Al4PAs2Sb in R3m, #160 by GFN1-xTB (tight binding) => volume per atom 22.4 Å3/atom
AgCo2Al3 in P4/mmm, #123 by PBEsol => elastic constant C33 160.7 GPa, elastic constant C44 87.12 GPa, ν_VRH 0.304, aggregate compressional wave velocity V_P 6.040 km s⁻¹, polycrystalline transverse sound velocity 3.208 km s⁻¹, Debye temperature (elastic) 456.1 K
Sn2Si8GeC in Cm, #8 by PBEsol => formation energy 0.18 eV atom⁻¹
LaY3 in P-6m2, #187, at the lattice parameters of LaSc3 by HSEsol => calculated band gap E_g 0.00 eV
Ba2GeSe4 in Ama2, #40, -2.4% biaxial strain in (001), no Poisson relaxation by r2SCAN => ΔE vs. the undeformed cell 7.258 meV atom⁻¹, mean in-plane stress σ_∥ (positive = tensile) -1.563 GPa
half-Heusler TiCoAs, at a pressure of 4 GPa by SCAN => calculated minimum direct band gap 2.364 eV
Tl3In2P3S3 in Pmm2 by PET-OMat-S (machine-learned potential) => polycrystalline transverse sound velocity 1.597 km s⁻¹, Debye temperature (elastic) 172.6 K
Nb2Ru in I4/mmm, #139 by rMS-RPBEl => formation energy -0.21 eV atom⁻¹
KNaAg2C4N4 in P2/m, #10, at a pressure of 2 GPa by PBE0 => calculated minimum direct band gap 5.030 eV
AgHg2GaTe4 in I-42m, #121, +2.4% equibiaxial strain in (001) by r2SCAN => perpendicular strain ε_⊥ along the (001) normal -3.351 %
Li2TlGaTe4 in I-4, #82, under uniaxial strain of -2% in the [001] direction by vdW-DF3-opt1 => calculated band gap E_g 0.99 eV
HfNbMo2 in Pm, #6 by PET-OMat-S (machine-learned potential) => lowest Γ-point phonon frequency excluding acoustic modes (imaginary reported as negative) 117.1 1/cm
KInO2 in R-3m, #166 by PBEsol+D4 (remark: without LO-TO splitting) => top zone-centre optical mode 474 1/cm
Y2Sc2AlN5 in R3m, #160 by PET-OMAD-S+D3(BJ) (machine-learned potential) (remark: without LO-TO splitting) => top zone-centre optical mode 664 1/cm
Zr2ZnGa in P4/mmm, #123 by MACE-MPA-0 (machine-learned potential) => G_H 44.10 GPa, Hill-averaged Young's modulus 115.7 GPa, elastic constant C11 135.1 GPa, elastic constant C12 75.83 GPa, elastic constant C13 87.99 GPa, elastic constant C33 157.3 GPa
Lu4C2SbAs in P-6m2 by MS-PBEl => formation energy -0.77 eV atom⁻¹